Simulation summary

Compound & Space group & System & Method & Remark & Result \\
\hline
SnPb3Se4(010) surface & C2/m & 4.3 Å film & PBEsol & - & computed Eg (direct) 1.434 eV \\
NiTeS2 & R-3m & - & r2SCAN-L & - & density of states N(E) averaged over approximately EF ± 0.2 eV 0.760 states/eV per atom; mean Fermi velocity ⟨vF⟩ 4.739 10⁵ m/s \\
In2Y6CO & Fm-3m & neutral O interstitial (O(i)), 30-atom cell, from the pure elements & LDA & doubtful: it includes the strain energy of another functional's geometry & E_form -4.5 eV \\
Cs3AgF4 & Immm & (100) surface, 10.1 Å film & r2SCAN+rVV10 & - & surface energy 0.5 J m-2 \\
Ga5Ti3 & Pmmm & - & r2SCAN+rVV10 & - & density of states N(E) averaged over approximately EF ± 0.4 eV 0.476 states/eV per atom \\
RhSrKH6 & F-43m & - & PET-OMat-S (machine-learned potential) & - & GH 17.25 GPa; Young's modulus E in the Hill approximation 43.87 GPa; c11 57.18 GPa; c12 19.44 GPa; c44 16.25 GPa; Poisson's ratio from the Hill-averaged bulk and shear moduli 0.272 \\
Pt5Fe2Ge & Pbam & - & PBEsol+DMFT & - & largest persistent d-electron local moment in the paramagnet 2.808 μB; largest instantaneous d-electron local moment 2.949 μB \\
HgP2 & Pna21 & - & LDA & - & average electron effective mass 0.23 m₀ \\
MnMoFe2 & Immm & - & r2SCAN & doubtful & volume per atom 12 Å^3/atom \\
Ni8Ta5(10-11) surface & R-3m & 8.1 Å film & optB88-vdW & doubtful: it includes the strain energy of another functional's geometry & surface energy 2.9 J m-2 \\
Sn7Si9 & Pmm2 & In incorporated on the Sn sublattice (InSn) (site 6 of 7), 1 in 14 & r2SCAN & - & substitution energy 0.0 eV \\
AuRhMg2(110) surface & Fm-3m & 4.5 Å film & MS1 & - & E_vac − EF 3.9 eV \\
H-phase AlTi2C & - & vanadium incorporated on the Ti sublattice, 1 in 16 & TM & - & density of states N(E) averaged over approximately EF ± 0.4 eV 0.391 states/eV per atom \\
Mn2SSe2 & R-3m & - & r2SCAN+rVV10 & without LO-TO splitting & highest phonon wavenumber at q = 0 (without LO–TO splitting) 264 cm⁻¹ \\
α-MoO3 & Pnma & V substituting for Mo, 25% V & r2SCAN+rVV10 & - & net μ_spin per cell 1 μB; largest local magnetic moment (spin contribution) 0.556 μB \\
MnCu3LiS4 & P-43m & neutral Li monovacancy (VLi), 36-atom cell & PBEsol & - & mean radial displacement of the defect's first coordination shell (positive outward) 0.014 angstrom; maximum host-atom displacement Δr_max 0.019 angstrom \\
AuFeSr2O6 & R-3 & - & MACE-MPA-0 (machine-learned potential) & not the ground state & GH 30.81 GPa; Young's modulus E in the Hill approximation 85.58 GPa; c11 187.2 GPa; c12 126.4 GPa; c13 83.88 GPa; c33 195.8 GPa \\
FeCo5 & P4/mmm & (110) surface, 5.2 Å film & PBEsol & - & E_vac − EF 4.8 eV \\
MoTiV2S8 & Pmm2 & neutral Mo on the vanadium site (Mo(V)) (site 1 of 2), 24-atom cell & r2SCAN+D3(BJ) & - & mean radial displacement of the defect's first coordination shell (positive outward) 0.039 angstrom; maximum host-atom displacement Δr_max 0.053 angstrom \\
InNi4Pd & F-43m & Cu incorporated on the Ni sublattice (CuNi), 6.25% Cu & r2SCAN & - & a-axis length 6.724 angstrom; average distance from the impurity site to the 6 nearest atoms 2.393 angstrom; relative change in volume per atom 0.423 % \\
InAu2Mg4 & R-3m & neutral Mg interstitial (Mg(i)), 28-atom cell & r2SCAN & - & maximum host-atom displacement Δr_max 1.815 angstrom \\
NiAs-type SnCu & P63/mmc & Mn substituting for Sn, 1 in 16 & r2SCAN & - & density of states N(E) averaged over approximately EF ± 0.4 eV 0.306 states/eV per atom; spin polarization P close to the Fermi level -3.30 %; net μ_spin per cell 4.644 μB; largest local magnetic moment (spin contribution) 4.434 μB \\
ReMnBa2O6 & I4/mmm & neutral Ba monovacancy (VBa), 30-atom cell, from the pure elements & r2SCAN & doubtful: it includes the strain energy of another functional's geometry & E_form 5.1 eV \\
FeLa2BaS5 & I4/mcm & - & HSE06 & doubtful: the cell isn't fully relaxed & computed maximum bandgap in the neighbourhood of the Fermi energy 1.622 eV; computed HOMO-LUMO gap 1.622 eV; largest local magnetic moment (spin contribution) 3.460 μB \\
ZnCa5O6 & C2/m & - & LDA & doubtful: it includes the strain energy of another functional's geometry & formation enthalpy -2.9 eV per atom \\
MgTi2C & R-3m & N substituting for C, 1 in 7 & TM & doubtful: it includes the strain energy of another functional's geometry & substitution energy -1.8 eV \\
ZnAg2SiS4 & Pmn21 & - & PET-OMat-S (machine-learned potential) & - & GH 20.64 GPa; Young's modulus E in the Hill approximation 55.48 GPa; Poisson's ratio from the Hill-averaged bulk and shear moduli 0.344; polycrystalline longitudinal elastic wave velocity vl 4.514 km/s; polycrystalline transverse sound velocity 2.200 km/s; θD from elastic constants 265.5 K \\
Ba3Se2Po & P-3m1 & neutral Ba monovacancy (VBa) (next to 6 Se), 24-atom cell, from the pure elements & r2SCAN & - & E_form 6.7 eV \\
Ag2Al & P4/nmm & (100) surface, 8.6 Å film & HSE06 & - & E_vac − EF 4.0 eV \\
MoSi2-type PdTi2 & - & vanadium incorporated on the Ti sublattice, 25% V & r2SCAN & - & density of states N(E) averaged over approximately EF ± 0.4 eV 0.960 states/eV per atom \\
BaBi2O6 & P-31m & (10-11) surface, 7.4 Å film & r2SCAN & - & surface energy 0.7 J m-2 \\
Ga6InP7 & R3m & Al incorporated on the Ga sublattice (AlGa) (site 1 of 6), 1 in 18 & B1WC & - & computed maximum bandgap in the neighbourhood of the Fermi energy 2.120 eV; computed HOMO-LUMO gap 2.120 eV \\